Within r2SCAN meta-GGA, V₂Se₃ (vanadium selenide) (C2/c) is found to have a nearest neighbours (V–Se) of 2.43 Å.
Within r2SCAN+U+rVV10, RbCoRuCl₆ (rubidium cobalt ruthenium chloride) (C2) is found to have a nearest neighbours (Ru–Cl) of 2.34 Å, a nearest neighbours (Co–Cl) of 2.42 Å and a nearest neighbours (Rb–Cl) of 3.22 Å.
Ba8As2P3 (Cmmm) was studied in r2SCAN+rVV10, where its nearest neighbours (Ba–P) equals 3.18 Å and its nearest neighbours (Ba–As) equals 3.26 Å.
Ca3Mg2Zn (Cmcm) was studied in r2SCAN meta-GGA, where its nearest neighbours (Mg–Zn) equals 2.90 Å and its nearest neighbours (Ca–Zn) equals 3.04 Å.
the Yb-Ag-Sn compound YbAg₂Sn (Fm-3m) was studied in r2SCAN meta-GGA, where its nearest neighbours (Ag–Sn) equals 3.02 Å and its nearest neighbours (Yb–Ag) equals 3.02 Å.
Ca2Ni6SiC (R-3m) was studied in r2SCAN meta-GGA, where its nearest neighbours (Ni–C) equals 1.89 Å, its nearest neighbours (Ni–Si) equals 2.33 Å and its nearest neighbours (Ca–Ni) equals 2.85 Å.
Within r2SCAN meta-GGA, BaSr2CaZn (P4/mmm) is found to have a nearest neighbours (Ca–Zn) of 3.02 Å, a nearest neighbours (Sr–Zn) of 3.17 Å and a nearest neighbours (Ba–Sr) of 4.37 Å.
Within r2SCAN meta-GGA, the Cr-Al compound CrAl₃ (I4/mmm) is found to have a nearest neighbours (Al–Al) of 2.70 Å and a nearest neighbours (Cr–Al) of 2.70 Å.
Within r2SCAN+rVV10, Ca₅Sn₂As₆ (calcium tin arsenide) (Pbam) is found to have a nearest neighbours (Sn–As) of 2.58 Å and a nearest neighbours (Ca–As) of 2.96 Å.
Within r2SCAN+rVV10, CsSr2Cl5 (Immm) is found to have a nearest neighbours (Sr–Cl) of 2.82 Å and a nearest neighbours (Cs–Cl) of 3.64 Å.
Within r2SCAN+rVV10, AgCuSb₂Se₄ (C2) is found to have a nearest neighbours (Cu–Se) of 2.43 Å, a nearest neighbours (Ag–Se) of 2.62 Å and a nearest neighbours (Sb–Se) of 2.64 Å.
RbSO2F (P21/m) was studied in r2SCAN meta-GGA, where its nearest neighbours (S–O) equals 1.47 Å, its nearest neighbours (S–F) equals 1.78 Å and its nearest neighbours (Rb–O) equals 2.95 Å.
Within r2SCAN meta-GGA, the Ca-Ag compound CaAg₈ (I4/mmm) is found to have a nearest neighbours (Ag–Ag) of 2.84 Å and a nearest neighbours (Ca–Ag) of 2.99 Å.
Within r2SCAN+U+rVV10, InVF₂ (indium vanadium fluoride) (R-3m) is found to have a nearest neighbours (V–F) of 2.09 Å and a nearest neighbours (In–F) of 3.18 Å.
CsLiPaS₃ (cesium lithium protactinium sulfide) (Cmcm) was studied in r2SCAN+rVV10, where its nearest neighbours (Li–S) equals 2.41 Å, its nearest neighbours (Pa–S) equals 2.75 Å and its nearest neighbours (Cs–S) equals 3.53 Å.
Within r2SCAN meta-GGA, the Y-Sc-Zr compound YSc₁₅Zr₄ (P4/mmm) is found to have a nearest neighbours (Sc–Zr) of 3.18 Å, a nearest neighbours (Sc–Sc) of 3.19 Å and a nearest neighbours (Y–Sc) of 3.31 Å.